crystal  symmetry  case  functional  remark  result  experiment
Rb3Mn2Br7  I4/mmm  neutral Br vacancy (site 1 of 3), 24-atom cell  mTASK  not the ground state  maximum local spin moment 4.762 Bohr magnetons  -
ZrTi2GeO8  C222  -  HSE  -  calculated largest gap near E$_{F}$ 4.060 eV; calculated E$_{LUMO}$ − E$_{HOMO}$ 4.060 eV  -
(110) Al$_{3}$Sc$_{5}$ surface  P4/mmm  8.8 Å film  r²SCAN  -  ⟨d$_{NN}$⟩ 2.912 Å; separation of the film's two opposite outermost atomic planes 6.869 Å; closest atom–atom distance 2.884 Å  -
chalcopyrite CGSe  -  Hf replacing Ga ($\mathrm{Hf_{Ga}}$), 25% Hf  rSCAN  -  calculated largest gap near E$_{F}$ 0.724 eV; calculated E$_{LUMO}$ − E$_{HOMO}$ 0.000 eV  undoped CuGaSe2 (chalcopyrite, I-42d): band gap 1.7 eV (298 K)
NiPdGe  P2$_{1}$/m  -  r²SCAN  -  lattice parameter a 3.616 Å; b 3.607 Å; lattice parameter c 6.208 Å; mass density 9.752 g cm⁻³; ⟨d$_{NN}$⟩ 2.390 Å; avg. distance from Ge to its 9 NNs 2.500 Å  NiPdGe (PbFCl type, P4/nmm): density 9.74 g/cm³ (X-ray density, X-ray diffraction)
Rh2O3(II)-type iron sesquioxide  Pbcn  Sn replacing Fe ($\mathrm{Sn_{Fe}}$), 1 in 16  r²SCAN  -  lattice parameter a 7.408 Å; b 5.069 Å; lattice parameter c 5.208 Å; relative change in mean atomic volume -2.441 %  -
(010) HgCu$_{2}$GeSSe$_{3}$ surface  Cm  4.0 Å film  HSE12s  -  calculated smallest direct gap 2.171 eV  -
Mo$_{3}$TaS$_{7}$Se  P3m1  Br replacing S ($\mathrm{Br_{S}}$) (site 3 of 7), 1 in 28  optB86b-vdW  doubtful: it includes the strain energy of another functional's geometry  substitutional energy -0.16 eV  -
ScSbS$_{3}$  P2$_{1}$/m  sheet, 2 layers  LDA  -  electron affinity χ 5.16 eV  -
YRh2Zn4  P42/mnm  -  optB88-vdW  -  N(E) within ~0.4 eV of E$_{F}$ 0.443 states/eV per atom  -
Y2RuIn3  P63/mmc  neutral In-on-Ru antisite, 36-atom cell  r²SCAN  -  N(E) within ~0.4 eV of E$_{F}$ 0.493 states/eV per atom  -
Ir3Co  Pmmm  neutral Ir vacancy (next to 4 Co and 8 Ir), 32-atom cell  GGA-PBEsol  -  N(E) within ~0.4 eV of E$_{F}$ 1.175 states/eV per atom; spin polarization around the Fermi energy -7.38 %; net spin magnetic moment per cell 9.736 Bohr magnetons; maximum local spin moment 1.254 Bohr magnetons  -